{"formula": "H-free a-SiO_xC_y with 9 at.% C (cell composition Si42C10O64)", "case": "reaction Si-C + HF → Si-F + H-C of one molecule with one Si-C bond, at one 1.98 Å bond picked for a low product, with the attacked Si bonded to 3 O and 1 C, and the leaving C to 4 Si at angles of 108°, 108° and 120° to the bond", "xc": "r2SCAN+rVV10", "remark": "this method missed its lab check on reaction energies; the glass is a bond-switching model", "reaction free energy ΔG (T = 25 °C, p = 1 bar for each gas) [eV]": -2.05, "reaction free energy ΔG (T = 400 °C, p = 1 bar for each gas) [eV]": -1.44, "reaction free energy ΔG (T = 900 °C, p = 1 bar for each gas) [eV]": -0.63}
{"formula": "amorphous InGaZnO4 network", "case": "reaction Zn-O + HF → Zn-F + H-O of one molecule with one Zn-O bond, at one 2 Å bond picked for a low transition state, with the attacked Zn bonded to 4 O, and the leaving O to 1 Ga, 2 Zn and 1 In at angles of 111°, 120° and 122° to the bond", "xc": "r2SCAN+rVV10", "remark": "this method missed its lab check on reaction energies; a learned potential made the glass; other bonds change too; the search is unsure in glasses with a metal; the molecule falls apart with no barrier", "reaction free energy ΔG (T = 25 °C, p = 1 bar for each gas) [eV]": -0.03, "reaction free energy ΔG (T = 400 °C, p = 1 bar for each gas) [eV]": 0.55, "reaction free energy ΔG (T = 900 °C, p = 1 bar for each gas) [eV]": 1.29}
{"formula": "a-SiO2 (normal density, bond-switching model)", "case": "reaction Si-O + NH3 → Si-NH2 + H-O of one molecule with one Si-O bond, one site chosen for a low-lying TS, d(Si–O) = 1.63 Å, ∠Si–O–Si = 131°, 4 O on the attacked Si, 2 Si on the leaving O", "xc": "r2SCAN+rVV10", "remark": "this method missed its lab check on reaction energies; the glass is a bond-switching model", "reaction free energy ΔG (T = 25 °C, p = 1 bar for each gas) [eV]": 0.41, "reaction free energy ΔG (T = 400 °C, p = 1 bar for each gas) [eV]": 0.99, "reaction free energy ΔG (T = 900 °C, p = 1 bar for each gas) [eV]": 1.71}
{"formula": "amorphous Ga2O3 network", "case": "reaction Ga-O + H2O → Ga-OH + H-O of one molecule with one Ga-O bond, single typical site: bond length 1.82 Å, Ga under attack with 4 O neighbors, departing O with 3 Ga neighbors and angles to the bond of 119° and 133°", "xc": "r2SCAN+rVV10", "remark": "this method missed its lab check on reaction energies; a learned potential made the glass; other bonds change too; the search is unsure in glasses with a metal; the attacked bond doesn't fully break", "reaction free energy ΔG (T = 25 °C, p = 1 bar for each gas) [eV]": 0.22, "reaction free energy ΔG (T = 400 °C, p = 1 bar for each gas) [eV]": 0.86, "reaction free energy ΔG (T = 900 °C, p = 1 bar for each gas) [eV]": 1.68}
{"formula": "amorphous Al2O3 network", "case": "reaction Al-O + H2S → Al-SH + H-O of one molecule with one Al-O bond, local geometry of one site picked for low-energy transition and final states: 1.88 Å bond from the attacked Al (5 O ligands) to the leaving O (bound to 3 Al, angles to the bond 94° and 131°)", "xc": "r2SCAN+rVV10", "remark": "this method missed its lab check on reaction energies; a learned potential made the glass; other bonds change too; the search is unsure in glasses with a metal; the attacked bond doesn't fully break", "reaction free energy ΔG (T = 25 °C, p = 1 bar for each gas) [eV]": 0.75, "reaction free energy ΔG (T = 400 °C, p = 1 bar for each gas) [eV]": 1.41, "reaction free energy ΔG (T = 900 °C, p = 1 bar for each gas) [eV]": 2.25}
{"formula": "amorphous SiO2 containing one OH for every six silicon atoms (simulated as Si36O75H6)", "case": "reaction Si-O + HF → Si-F + H-O of one molecule with one Si-O bond, scissile bond of 1.62 Å chosen to give a low-energy product, attacked Si center 4-fold coordinated by O, departing O 2-fold by Si with a bond angle of 138°", "xc": "r2SCAN+rVV10", "remark": "this method missed its lab check on reaction energies; the glass is a bond-switching model", "reaction free energy ΔG (T = 25 °C, p = 1 bar for each gas) [eV]": -0.33, "reaction free energy ΔG (T = 400 °C, p = 1 bar for each gas) [eV]": 0.21, "reaction free energy ΔG (T = 900 °C, p = 1 bar for each gas) [eV]": 0.91}
{"formula": "amorphous HfSiO4 network", "case": "reaction Si-O + H2O → Si-OH + H-O of one molecule with one Si-O bond, for one 1.65 Å Si–O bond chosen for a low-energy transition state, attacked Si bonded to 4 O, leaving O bonded to 1 Si and 2 Hf at 102° and 127° to that bond", "xc": "r2SCAN+rVV10", "remark": "this method missed its lab check on reaction energies; a learned potential made the glass; other bonds change too; the search is unsure in glasses with a metal; the attacked bond doesn't fully break", "reaction free energy ΔG (T = 25 °C, p = 1 bar for each gas) [eV]": -0.20, "reaction free energy ΔG (T = 400 °C, p = 1 bar for each gas) [eV]": 0.45, "reaction free energy ΔG (T = 900 °C, p = 1 bar for each gas) [eV]": 1.27}
{"formula": "amorphous Si3N4 network", "case": "reaction Si-N + HF → Si-F + H-N of one molecule with one Si-N bond, single typical site: bond length 1.75 Å, Si under attack with 4 N neighbors, departing N with 3 Si neighbors and angles to the bond of 113° and 123°", "xc": "r2SCAN+rVV10", "remark": "this method missed its lab check on reaction energies; a learned potential made the glass; other bonds change too; the molecule splits at another bond first; the attacked bond doesn't fully break", "reaction free energy ΔG (T = 25 °C, p = 1 bar for each gas) [eV]": 0.39, "reaction free energy ΔG (T = 400 °C, p = 1 bar for each gas) [eV]": 1.01, "reaction free energy ΔG (T = 900 °C, p = 1 bar for each gas) [eV]": 1.81}
{"formula": "amorphous SiBCN with 8 at.% H (Si28B24N54C8H10 model)", "case": "reaction B-C + H2 → B-H + H-C of one molecule with one B-C bond, one site selected for low TS energy, d(B–C) = 1.72 Å, attacked B with 1 N and 2 C neighbors, leaving C with 4 B, ∠B–C–B = 87°, 109°, 119° from the attacked bond", "xc": "r2SCAN+rVV10", "remark": "this method missed its lab check on reaction energies; the glass is a bond-switching model; this glass's gap and easiest reactions may be those of defects", "reaction free energy ΔG (T = 25 °C, p = 1 bar for each gas) [eV]": -0.37, "reaction free energy ΔG (T = 400 °C, p = 1 bar for each gas) [eV]": 0.13, "reaction free energy ΔG (T = 900 °C, p = 1 bar for each gas) [eV]": 0.82}
{"formula": "a-SiCN:H with 39 at.% H (modeled as Si36N22C28H54)", "case": "reaction Si-CH3 + HCl → Si-Cl + CH4 of one molecule with one Si-CH3 bond, at one 1.87 Å bond picked for a low transition state and for a low product, with the attacked Si bonded to 2 N and 2 C, and the leaving C to 3 H and 1 Si at angles of 110°, 111° and 113° to the bond", "xc": "r2SCAN+rVV10", "remark": "this method missed its lab check on reaction energies; the glass is a bond-switching model", "ΔrG at 25 °C and gas partial pressures of 1 bar each, with the by-product released as a gas [eV]": -1.23, "ΔrG at 400 °C and gas partial pressures of 1 bar each, with the by-product released as a gas [eV]": -1.19, "ΔrG at 900 °C and gas partial pressures of 1 bar each, with the by-product released as a gas [eV]": -1.10}
{"formula": "fluorinated silicate glass (SiOF) containing 7 at.% F (Si36F8O68 cell)", "case": "reaction Si-F + H2 → Si-H + HF of one molecule with one Si-F bond, single site chosen for low TS energy, bond length: 1.59 Å, attacked Si coordination: F 1.59 Å, O 1.60 Å, O 1.60 Å, O 1.62 Å, leaving F coordination: 1 Si", "xc": "r2SCAN+rVV10", "remark": "this method missed its lab check on reaction energies; the glass is a bond-switching model", "ΔrG at 25 °C and gas partial pressures of 1 bar each, with the by-product released as a gas [eV]": 1.53, "ΔrG at 400 °C and gas partial pressures of 1 bar each, with the by-product released as a gas [eV]": 1.45, "ΔrG at 900 °C and gas partial pressures of 1 bar each, with the by-product released as a gas [eV]": 1.37}
{"formula": "low-k organosilicate glass (SiCOH) with a 2:3 CH3:Si ratio (Si27C18O45H54 supercell)", "case": "reaction Si-O + HCl → Si-Cl + H-O of one molecule with one Si-O bond, one bond chosen as representative, 1.62 Å long, coordination 3 O + 1 C at the attacked Si and 2 Si at the leaving O, angle at that O 150°", "xc": "r2SCAN+rVV10", "remark": "this method missed its lab check on reaction energies; the glass is a bond-switching model", "reaction free energy ΔG (T = 25 °C, p = 1 bar for each gas) [eV]": 1.05, "reaction free energy ΔG (T = 400 °C, p = 1 bar for each gas) [eV]": 1.61, "reaction free energy ΔG (T = 900 °C, p = 1 bar for each gas) [eV]": 2.32}